NaNbO3 in R3c, (11-20) surface, 5.4 Å film by LDA → E$_{vac}$ − E$_{VBM}$ 5.96 eV
CsI$_{3}$(001) surface in Pnma, 10.1 Å thick by HSE06@PBE → E$_{vac}$ − E$_{VBM}$ 6.55 eV
Ti2Cl3Br3 in Cm, sheet, 2 layers by PBE+D3(BJ) (remark: doubtful) → E$_{vac}$ − E$_{VBM}$ 5.15 eV
ordered CsCl$_{0.5}$Br$_{0.5}$(10-10) surface in R-3m, 7.4 Å thick by HSE06@PBE → E$_{vac}$ − E$_{VBM}$ 5.92 eV
Mg$_{4}$S$_{2}$SeTe(11-20) surface in P3m1, 4.2 Å thick by HSE06 → E$_{vac}$ − E$_{VBM}$ 6.78 eV
PtS$_{2}$ in P-3m1, two-dimensional crystal, 2L by HSEsol → E$_{vac}$ − E$_{VBM}$ 6.00 eV
RbYS$_{2}$(11-20) surface in R-3m, 6.1 Å thick by HSE06@PBE → E$_{vac}$ − E$_{VBM}$ 4.76 eV
Hg$_{2}$AsI(11-20) surface in R3m, 4.5 Å thick by PBE+D3 → E$_{vac}$ − E$_{VBM}$ 5.47 eV
ordered Sn$_{0.5}$Ge$_{0.5}$Te(010) surface in Cm, 4.3 Å thick by PBE → E$_{vac}$ − E$_{VBM}$ 4.48 eV
KAlMo2O8 in P-3m1, (10-10) surface, 9.7 Å film by PBE → E$_{vac}$ − E$_{VBM}$ 6.33 eV
LiOH in P4/nmm, two-dimensional crystal, thickness 1 layer by PBE+D3(BJ) → E$_{vac}$ − E$_{VBM}$ 5.12 eV
PbSnSe$_{2}$(100) surface in P4/nmm, 4.3 Å thick by r2SCAN → E$_{vac}$ − E$_{VBM}$ 4.92 eV
MgCdZnO$_{3}$(100) surface in Imm2, 8.3 Å thick by LDA → E$_{vac}$ − E$_{VBM}$ 5.89 eV
Hf3ZrSe8, sheet by PBE0@PBE → E$_{vac}$ − E$_{VBM}$ 6.41 eV
PdPtCl$_{4}$ in Pc, two-dimensional crystal, 2L by PBE+D3(BJ) → E$_{vac}$ − E$_{VBM}$ 6.30 eV
Sn$_{2}$GeSeTe$_{2}$(11-20) surface in P3m1, 8.7 Å thick by WC → E$_{vac}$ − E$_{VBM}$ 4.69 eV